Formula	Symmetry	Case	Theory	Result
Hf(SeO3)2	P21/c	(10-2)-oriented surface, outermost layer half a plane of HfSe2, subsurface O, from the bulk band edges	DFT (r2SCAN)	ionization potential 7.2 eV
full-Heusler Co2MnAl	-	(110)-oriented surface, outermost layer Co2MnAl, subsurface Co2MnAl	DFT (r2SCAN)	surface energy 2.4 J/m²